{"formula": "ordered GeSe0.25Te0.75", "sg": "Cm", "case": "neutral Te interstitial, 24-atom supercell, elemental reference states", "xc": "r2SCAN", "formation energy [eV]": 2.43}
{"formula": "MgBiO3", "sg": "R-3", "case": "(11-20) face, 8.4 Å thick film", "xc": "HSE06", "surface energy [J/m²]": 0.81}
{"formula": "MgCuP", "sg": "P4/nmm", "case": "(001) face, 18.3 Å thick film", "xc": "LAK", "theoretical smallest direct gap [eV]": 0.795}
{"formula": "Ti3AuAl2", "sg": "Cmmm", "case": "(100) face, 3.9 Å thick film", "xc": "r2SCAN", "work function [eV]": 3.91}
{"formula": "YAu2Si2", "sg": "I4/mmm", "xc": "HSE12s", "density of states within about 0.4 eV of the Fermi level [states/eV per atom]": 0.208}
{"formula": "MoSi2-type Ti2Pd", "sg": "I4/mmm", "case": "(101) face, 8.8 Å thick film", "xc": "r2SCAN+SOC", "work function [eV]": 3.25}
{"formula": "Ba2Ag", "sg": "I4/mmm", "case": "(101) face, 11.7 Å thick film", "xc": "HSE06", "density of states within about 0.2 eV of the Fermi level [states/eV per atom]": 0.974}
{"formula": "Sc4BiSe2", "sg": "P2_1/m", "xc": "HSE03", "density of states within about 0.4 eV of the Fermi level [states/eV per atom]": 0.517}
{"formula": "TaSi2", "sg": "P3212", "case": "Pd substituting for Si, 1 in 18", "xc": "mBEEF", "density of states within about 0.4 eV of the Fermi level [states/eV per atom]": 0.295}
{"formula": "BaAuIn2Si", "sg": "I4mm", "case": "(100) face, 9.2 Å thick film", "xc": "mBEEF", "density of states within about 0.2 eV of the Fermi level [states/eV per atom]": 0.642}
{"formula": "Rb2CuAuI2Br4", "sg": "Fmmm", "xc": "PBEsol", "formation energy [eV per atom]": -0.96}
{"formula": "InGa5P6", "sg": "Pm", "case": "neutral antisite Ga on the P sublattice (site 1 of 6), 24-atom supercell, elemental reference states", "xc": "vdW-DF-C09", "remark": "doubtful: it includes the strain energy of another functional's geometry", "formation energy [eV]": 2.12}